First-principles data

We ran r2SCAN meta-GGA on a neutral vacant Sc site (VSc) (next to 1 Cu, 4 Ir, 3 Mg and 6 Sc) in MgSc4Ir2Cu (R-3m) (relative to the pure elements, supercell of 32 atoms) and found that its formation energy is 1.0 eV.

When a neutral Te vacancy (site 3 of 3) in SnGe4S2Te3 (Cm) (30-atom cell, from the pure elements) is calculated with revTPSS (remark: doubtful: it includes the strain energy of another functional's geometry), the formation energy is 2.0 eV.

We ran PET-OMat-S (machine-learned potential) on a neutral H interstitial (H(i)) in Ga4Al3P3As4 (Cm) (relative to the pure elements, supercell of 28 atoms) and found that its formation energy is 1.2 eV.

When the neutral Sc self-interstitial (Sc(i)) in Sc5GeSe5 (P-1) (relative to the pure elements, supercell of 33 atoms) is calculated with HSE06 hybrid DFT (remark: doubtful: it includes the strain energy of another functional's geometry), the formation energy is -1.1 eV.

We ran r2SCAN+D3(BJ)+SOC on a neutral vacant Ga site (VGa) (9-fold site) in SrPtGa6 (P4/mmm) (relative to the pure elements, supercell of 32 atoms) (remark: doubtful: it includes the strain energy of another functional's geometry) and found that its formation energy is 1.5 eV.

We ran SOGGA on a neutral vacant O site (VO) (site 3 of 3) in Rb4K2Fe2O5 (Cm) (relative to the pure elements, supercell of 26 atoms) (remark: doubtful: it includes the strain energy of another functional's geometry) and found that its formation energy is 4.7 eV.

We ran r2SCAN+D3(BJ) on the neutral Ta self-interstitial (Ta(i)) in TaTe3 (P21/m) (32-atom host supercell, Ta-rich regime) (remark: doubtful) and found that its formation energy is 1.1 eV.

We ran r2SCAN meta-GGA on a neutral vacant As site (VAs) (site 2 of 7) in In7GaPAs7 (P1) (relative to the pure elements, supercell of 32 atoms) and found that its formation energy is 2.8 eV.

When a neutral vacant Ga site (Va(Ga)) (site 2 of 2) in V12AuGa3 (Pmmm) (relative to the pure elements, supercell of 32 atoms) is calculated with r2SCAN meta-GGA, the formation energy is 4.0 eV.

We ran PET-OMat-S (machine-learned potential) on a neutral As-on-Al antisite (site 5 of 6) in Al6AsSb5 (Cm) (48-atom cell, from the pure elements) and found that its formation energy is 1.3 eV.

We ran r2SCAN+rVV10 on a neutral Sb antisite on the As site (SbAs) (site 2 of 3) in Ga8P2As3Sb3 (P3m1) (relative to the pure elements, supercell of 48 atoms) and found that its formation energy is 0.5 eV.

When a neutral vacant In site (VIn) (site 1 of 5) in In7GaSb8 (Pmm2) (relative to the pure elements, supercell of 32 atoms) is calculated with PET-MAD-S 1.6 (machine-learned potential), the formation energy is 2.7 eV.

We ran GGA-PBEsol on a neutral vacant Y site (VY) in LaYRu4 (F-43m) (relative to the pure elements, supercell of 24 atoms) and found that its formation energy is 3.2 eV.

When a neutral vacant Ca site (VCa) in double perovskite Ca2OsInO6 (relative to the pure elements, supercell of 40 atoms) is calculated with MS-B86bl (remark: not the ground state; doubtful: it includes the strain energy of another functional's geometry), the formation energy is 5.9 eV.

We ran DFT-LDA on a neutral vacant N site (VN) (site 6 of 8) in In4GaAl3N8 (Cm) (relative to the pure elements, supercell of 32 atoms) (remark: doubtful: it includes the strain energy of another functional's geometry) and found that its formation energy is 2.2 eV.

When a neutral vacant S site (VS) in Pd3Sb2S2 (I213) (relative to the pure elements, supercell of 28 atoms) is calculated with HSE06 hybrid DFT (remark: doubtful: it includes the strain energy of another functional's geometry), the formation energy is 1.0 eV.